* PdPtAg2O4 (#10): DFT (LDA) ΔH_mix relative to PdAgO2 (P2/m) and PtAgO2 (P2/m) 15.78 meV per atom